Calculated properties

La6AlBi (space group P4/mmm), neutral Bi vacancy, 32-atom cell, from the pure elements / PBEsol / formation energy 3.75 eV
Sn2S3Te, neutral Sn vacancy (next to 5 S and 1 Te) in a sheet, 36-atom cell, from the pure elements / r2SCAN+SOC (remark: doubtful: it includes the strain energy of another functional's geometry) / formation energy 2.34 eV
ZnGaSnSb₃ (space group Imm2, no. 44), neutral Sn_Ga, 30-atom simulation cell, with respect to the elemental phases / r2SCAN+SOC (remark: doubtful: it includes the strain energy of another functional's geometry) / formation energy 0.84 eV
Ba₂ScTaO₆ (space group P4/mmm, no. 123), neutral Sc_Ta, 40-atom simulation cell, with respect to the elemental phases / r²SCAN / formation energy 4.06 eV